First-principles data

According to r2SCAN, orthorhombic Sc$_{3}$IrO (space group Cmcm, #63) has a reflectance at a wavelength of 450 nm of 35 %, a reflectance at a wavelength of 550 nm of 45 %, a reflectance at a wavelength of 633 nm of 48 % and a reflectance at a wavelength of 650 nm of 49 %. At the r2SCAN level, cubic MgRhCuGa (space group F$\bar{4}$3m, #216) shows a reflectance at a wavelength of 450 nm of 33 %, a reflectance at a wavelength of 550 nm of 46 %, a reflectance at a wavelength of 633 nm of 56 % and a reflectance at a wavelength of 650 nm of 60 %. At the r2SCAN level, monoclinic Sc$_{6}$AsSe$_{5}$ (space group C2/m, #12) shows a reflectance at a wavelength of 450 nm of 16 %, a reflectance at a wavelength of 550 nm of 14 %, a reflectance at a wavelength of 633 nm of 39 % and a reflectance at a wavelength of 650 nm of 44 %. At the r2SCAN level, tetragonal Ti$_{5}$Ni$_{3}$ (space group I4/mcm, #140) shows a reflectance at a wavelength of 450 nm of 54 %, a reflectance at a wavelength of 550 nm of 55 %, a reflectance at a wavelength of 633 nm of 54 % and a reflectance at a wavelength of 650 nm of 55 %. At the r2SCAN level, orthorhombic Zr$_{2}$Ir$_{3}$Pt$_{3}$ (space group Pmmm, #47) shows a reflectance at a wavelength of 450 nm of 58 %, a reflectance at a wavelength of 550 nm of 50 %, a reflectance at a wavelength of 633 nm of 50 % and a reflectance at a wavelength of 650 nm of 50 %. At the r2SCAN level, tetragonal ordered CoPdAs$_{0.5}$P$_{0.5}$ (space group P4mm, #99) shows a reflectance at a wavelength of 450 nm of 42 %, a reflectance at a wavelength of 550 nm of 49 %, a reflectance at a wavelength of 633 nm of 49 % and a reflectance at a wavelength of 650 nm of 50 %. According to r2SCAN, monoclinic Pd$_{8}$CuSi$_{2}$ (space group C2/m, #12) has a reflectance at a wavelength of 450 nm of 53 %, a reflectance at a wavelength of 550 nm of 57 %, a reflectance at a wavelength of 633 nm of 59 % and a reflectance at a wavelength of 650 nm of 60 %. At the r2SCAN level, trigonal Zr$_{2}$Ni$_{6}$Ga (space group P$\bar{3}$m1, #164) shows a reflectance at a wavelength of 450 nm of 55 %, a reflectance at a wavelength of 550 nm of 61 %, a reflectance at a wavelength of 633 nm of 61 % and a reflectance at a wavelength of 650 nm of 62 %. According to r2SCAN, rhombohedral CuInSeS (space group R3m, #160) has a reflectance at a wavelength of 450 nm of 26 %, a reflectance at a wavelength of 550 nm of 23 %, a reflectance at a wavelength of 633 nm of 24 % and a reflectance at a wavelength of 650 nm of 24 %. According to r2SCAN, tetragonal Ni$_{2}$PtGa (space group P4/mmm, #123) has a reflectance at a wavelength of 450 nm of 62 %, a reflectance at a wavelength of 550 nm of 65 %, a reflectance at a wavelength of 633 nm of 67 % and a reflectance at a wavelength of 650 nm of 67 %. At the r2SCAN level, HoOsB2 (space group Pnma) shows a reflectance at a wavelength of 450 nm of 46 %, a reflectance at a wavelength of 550 nm of 47 %, a reflectance at a wavelength of 633 nm of 49 % and a reflectance at a wavelength of 650 nm of 49 %. At the r2SCAN level, tetragonal Ti$_{4}$NbCo$_{5}$ (space group P4/mmm, #123) shows a reflectance at a wavelength of 450 nm of 53 %, a reflectance at a wavelength of 550 nm of 49 %, a reflectance at a wavelength of 633 nm of 49 % and a reflectance at a wavelength of 650 nm of 49 %. At the r2SCAN level, tetragonal Ca$_{2}$Pt$_{3}$AuZn$_{4}$ (space group P$\bar{4}$m2, #115) shows a reflectance at a wavelength of 450 nm of 57 %, a reflectance at a wavelength of 550 nm of 65 %, a reflectance at a wavelength of 633 nm of 64 % and a reflectance at a wavelength of 650 nm of 64 %. According to r2SCAN, tetragonal ZrRhIrGa (space group I$\bar{4}$m2, #119) has a reflectance at a wavelength of 450 nm of 51 %, a reflectance at a wavelength of 550 nm of 50 %, a reflectance at a wavelength of 633 nm of 47 % and a reflectance at a wavelength of 650 nm of 48 %. At the r2SCAN level, monoclinic Pd$_{8}$SbTe$_{2}$ (space group C2/m, #12) shows a reflectance at a wavelength of 450 nm of 48 %, a reflectance at a wavelength of 550 nm of 57 %, a reflectance at a wavelength of 633 nm of 57 % and a reflectance at a wavelength of 650 nm of 58 %. According to r2SCAN+U, trigonal EuMn$_{2}$O$_{3}$ (space group P$\bar{3}$m1, #164) has a reflectance at a wavelength of 450 nm of 16 %, a reflectance at a wavelength of 550 nm of 14 %, a reflectance at a wavelength of 633 nm of 12 % and a reflectance at a wavelength of 650 nm of 12 %. According to r2SCAN, orthorhombic NbNi$_{4}$ (space group Imma, #74) has a reflectance at a wavelength of 450 nm of 65 %, a reflectance at a wavelength of 550 nm of 67 %, a reflectance at a wavelength of 633 nm of 65 % and a reflectance at a wavelength of 650 nm of 65 %. At the r2SCAN+rVV10 level, trigonal BiNiSe (space group P3m1, #156) shows a reflectance at a wavelength of 450 nm of 59 %, a reflectance at a wavelength of 550 nm of 62 %, a reflectance at a wavelength of 633 nm of 55 % and a reflectance at a wavelength of 650 nm of 54 %. According to r2SCAN, hexagonal LuCuIn (space group P$\bar{6}$2m, #189) has a reflectance at a wavelength of 450 nm of 51 %, a reflectance at a wavelength of 550 nm of 56 %, a reflectance at a wavelength of 633 nm of 58 % and a reflectance at a wavelength of 650 nm of 59 %. According to r2SCAN, orthorhombic Ba$_{3}$Au$_{4}$Sn$_{4}$ (space group Immm, #71) has a reflectance at a wavelength of 450 nm of 41 %, a reflectance at a wavelength of 550 nm of 49 %, a reflectance at a wavelength of 633 nm of 56 % and a reflectance at a wavelength of 650 nm of 57 %. At the r2SCAN level, orthorhombic CaRu$_{2}$PN (space group Cmcm, #63) shows a reflectance at a wavelength of 450 nm of 53 %, a reflectance at a wavelength of 550 nm of 52 %, a reflectance at a wavelength of 633 nm of 52 % and a reflectance at a wavelength of 650 nm of 52 %. At the r2SCAN level, tetragonal NbVMo$_{4}$ (space group P4/mmm, #123) shows a reflectance at a wavelength of 450 nm of 58 %, a reflectance at a wavelength of 550 nm of 59 %, a reflectance at a wavelength of 633 nm of 58 % and a reflectance at a wavelength of 650 nm of 58 %. According to r2SCAN, monoclinic Zr$_{3}$CTe$_{3}$ (space group P2$_{1}$/m, #11) has a reflectance at a wavelength of 450 nm of 36 %, a reflectance at a wavelength of 550 nm of 38 %, a reflectance at a wavelength of 633 nm of 41 % and a reflectance at a wavelength of 650 nm of 41 %. At the r2SCAN level, monoclinic Sr$_{2}$Pd$_{6}$ZnAs (space group C2/m, #12) shows a reflectance at a wavelength of 450 nm of 52 %, a reflectance at a wavelength of 550 nm of 51 %, a reflectance at a wavelength of 633 nm of 50 % and a reflectance at a wavelength of 650 nm of 49 %.